{"formula": "non-crystalline In–Ga–Zn oxide with [In]:[Ga]:[Zn] = 10:1:1", "case": "In atom (neighbours O at 2.06, 2.12, 2.21, 2.24, 2.24 and 2.63 Å; nearest metal In at 3.23 Å; 2.68 Å from the defect) at interstitial H (charge +1; as a hydroxyl; nearest metals In at 2.7 Å, In at 2.7 Å, In at 2.8 Å, In at 2.8 Å and In at 2.9 Å)", "xc": "r2SCAN meta-GGA", "remark": "not checked against measurements; a learned potential made the glass; without the cell's charged background, about 0.2 eV higher per unit of positive charge; with the core hole its sign may differ", "initial-state In 1s core-level binding energy shift relative to the In average in the defect-free film [eV]": 0.38, "initial-state In 1s core-level shift (CLS) from the same atom's binding energy in the pristine structure [eV]": 0.35}
{"formula": "amorphous In-Ga oxide (In:Ga = 2:1)", "case": "In atom (bonded to 5 O; to 4 O without the defect; 3.71 Å from the defect) at an O vacancy holding one H (charge -1; as H on metal; the missing O was bonded to 2 In and 1 Ga; nearest metals In at 1.4 Å, In at 1.9 Å, Ga at 2.2 Å, In at 3.4 Å and In at 3.4 Å)", "xc": "r2SCAN meta-GGA", "remark": "not checked against measurements; a learned potential made the glass; metals trap two of the electrons, and in HSE06 such forms are almost never as stable as charge +1; without the cell's charged background, about 0.2 eV higher per unit of positive charge; with the core hole its sign may differ", "initial-state In 1s core-level binding energy shift relative to the In average in the defect-free film [eV]": -0.32, "initial-state In 1s core-level shift (CLS) from the same atom's binding energy in the pristine structure [eV]": -0.46}